Calculated properties

Crystal	System	Functional	Remark	Result
SnCl4/c-TaN(100), clean surface, distorted	intact molecule, surface coverage 0.65 nm^-2	r2SCAN+rVV10	partly dissociated, with a bond stretched by over 18%; the thin slab distorts; the surface is metastable, as it has a lower form; at best metastable, as a reacted form is lower in r2SCAN+rVV10	adsorption-induced deformation energy of the surface 0.87 eV; adsorbate preparation energy 4.74 eV; adsorbate-slab interaction energy, excluding deformation energies -12.41 eV; non-local dispersion part of the adsorption energy -0.70 eV; ΔZPE of adsorption 0.02 eV; maximum harmonic frequency of the adsorbate 264 cm⁻¹
the reactant complex of the gas-phase ligand exchange AlH2(CH3) + BH3 → AlH3 + BH2CH3	singlet	ωB97X-D3(BJ)	-	d(B–C) for the bond formed by the reaction 3.50 Å; bond order (Mayer) of the B–C bond formed on going from reactants to products 0.00